Calculations on the (311) surface of L12 Al3Yb (7.6 Å film) with r²SCAN (remark: doubtful) yield a density of states within about 0.2 eV of the Fermi level of 0.803 states/eV per atom. Calculations on Y2AlCo2Ir [C2/m] with GGA-PBEsol yield a reflectance at 589 nm of 58.15 %, a refractive index at 589 nm of 3.207, an extinction coefficient at 589 nm of 3.599, a refractive index at 193 nm of 1.346 and an extinction coefficient at 193 nm of 1.714.